Au2AgNiIn2 (C2), +3% biaxial strain in the (010) plane, other dimensions held / DFT-LDA / density of electronic states g(E) within roughly 0.2 eV on either side of the Fermi level: 0.456 states/eV per atom
LuY2Cu (P4/mmm), on the lattice of LaY2Cu / TM / density of electronic states g(E) within roughly 0.2 eV on either side of the Fermi level: 1.559 states/eV per atom / mean Fermi speed: 2.263 10⁵ m/s